Calculated properties

InGaSb2N4 in P3m1, trigonal
functional: PBEsol
DOS near EF (about ±0.2 eV): 0.240 states/eV per atom

MoTaN2 in P-6m2
functional: AM05
DOS near EF (about ±0.2 eV): 0.506 states/eV per atom
mean Fermi speed: 3.620 10⁵ m/s

Fe2CoPdNi4 in C2/m, +1.5% uniaxial strain along [010]
functional: LDA (VWN)
DOS near EF (about ±0.2 eV): 0.821 states/eV per atom
spin polarisation near the Fermi level: -60.60 %
highest spin magnetic moment among all atomic sites: 2.865 μB

Ga2AlN2As in P3m1, trigonal, +3.6% strain along [11-20], no Poisson relaxation
functional: PBEsol
DOS near EF (about ±0.2 eV): 0.151 states/eV per atom
strain-induced change in total energy: 8.081 meV/atom
σ (uniaxial, tension positive): 5.258 GPa

MoCu in R-3m
functional: PW91
DOS near EF (about ±0.2 eV): 0.749 states/eV per atom
mean Fermi speed: 5.731 10⁵ m/s

TaIrSi2 in Pmn21, +3% biaxial strain in the (001) plane
functional: r2SCAN
DOS near EF (about ±0.2 eV): 0.410 states/eV per atom

GeTe (germanium monotelluride) in P-6m2, hexagonal
functional: PBEsol
DOS near EF (about ±0.2 eV): 0.404 states/eV per atom
mean Fermi speed: 8.393 10⁵ m/s

WMoN2 in Pmm2, orthorhombic, +1.5% axial strain in the [010] direction
functional: PBEsol
DOS near EF (about ±0.2 eV): 0.516 states/eV per atom
mean Fermi speed: 5.474 10⁵ m/s
strain-induced change in total energy: 4.215 meV/atom
σ (uniaxial, tension positive): 9.426 GPa

Sn2CSi in Pmm2, orthorhombic
functional: PBE
remark: doubtful: it relaxed to a cell whose proportions differ from the given one's by over 8%
DOS near EF (about ±0.2 eV): 0.515 states/eV per atom
mean Fermi speed: 5.620 10⁵ m/s

Nb2CN in P4/mmm, tetragonal, applied [110]–[001] shear of +1.5%
functional: PBE
remark: doubtful: the differences between the cells may be largely numerical noise or rounding
DOS near EF (about ±0.2 eV): 0.448 states/eV per atom

VNbO4 in I-4m2, tetragonal, -2.25% axial strain in the [001] direction
functional: PBE
DOS near EF (about ±0.2 eV): 0.584 states/eV per atom
spin polarisation near the Fermi level: 90.32 %
highest spin magnetic moment among all atomic sites: 1.693 μB
strain-induced change in total energy: 2.502 meV/atom
σ (uniaxial, tension positive): -2.047 GPa

GaInAsN in R3m, rhombohedral
functional: PBE
DOS near EF (about ±0.2 eV): 0.282 states/eV per atom

TaNbC2 in P3m1, on the lattice of TaNbN2
functional: PBEsol
DOS near EF (about ±0.2 eV): 0.652 states/eV per atom
mean Fermi speed: 3.957 10⁵ m/s

rutile molybdenum(IV) oxide
functional: PBEsol
DOS near EF (about ±0.2 eV): 0.544 states/eV per atom
spin polarisation near the Fermi level: 32.21 %
highest spin magnetic moment among all atomic sites: 1.598 μB

TiHfCN in R3m, rhombohedral
functional: PBE
DOS near EF (about ±0.2 eV): 0.311 states/eV per atom
mean Fermi speed: 6.438 10⁵ m/s

CuCl2 in P4/mmm
functional: LDA
remark: doubtful
DOS near EF (about ±0.2 eV): 0.541 states/eV per atom

CoPt2NiSi2 in R3m, rhombohedral, at p = 10 GPa
functional: PBEsol
DOS near EF (about ±0.2 eV): 0.311 states/eV per atom

IrPtGe2 in Pmc2_1, orthorhombic
functional: TPSS
DOS near EF (about ±0.2 eV): 0.162 states/eV per atom

AuMn in Pm-3m, cubic
functional: PBEsol
remark: not the ground state
DOS near EF (about ±0.2 eV): 0.638 states/eV per atom
mean Fermi speed: 5.827 10⁵ m/s
spin polarisation near the Fermi level: -50.38 %
highest spin magnetic moment among all atomic sites: 3.808 μB
directionally averaged bare plasma frequency: 7.123 eV
ρ0λ averaged over transport directions: 7.811 10⁻¹⁶ Ω m²
measured: AuMn (CsCl type, tetragonally distorted at room temperature, P4/mmm): ordered moment 4.6 μB (for Mn, extrapolated to 0 K)

NbWO5 in I4mm, tetragonal
functional: r2SCAN
DOS near EF (about ±0.2 eV): 0.280 states/eV per atom

AlBCS in P3m1, trigonal
functional: LDA
DOS near EF (about ±0.2 eV): 0.254 states/eV per atom
mean Fermi speed: 7.714 10⁵ m/s

VN (vanadium mononitride) in Fm-3m, cubic, lattice parameters set to NbN values
functional: PBE
remark: doubtful
DOS near EF (about ±0.2 eV): 1.306 states/eV per atom

CaCu5-type SrCu5, +3% (0001) biaxial strain
functional: PBEsol
DOS near EF (about ±0.2 eV): 0.434 states/eV per atom

TaC (tantalum monocarbide) in F-43m, cubic, at p = 3 GPa
functional: r2SCAN
DOS near EF (about ±0.2 eV): 0.315 states/eV per atom
mean Fermi speed: 7.676 10⁵ m/s